First-principles data

Calculations on a surface Co atom (bonded to 9 Co, and to O of the adsorbate; 0.2 Å above the adsorbate-free surface's top heavy atom) beside intact adsorbed MeSO3H on bare Co(0001) surface (areal coverage of 1.19 per square nanometer) with PBEsol ΔSCF on r²SCAN+rVV10 geometries (remark: its lab check passed, but had no case like this; its calibration, in a metal, may not carry over; at best metastable, as a reacted form is lower; about the mean of a spin-split line) yield a core-level Co 2p3/2 binding energy (from the Fermi level, calibrated to one measured line) of 778.19 eV.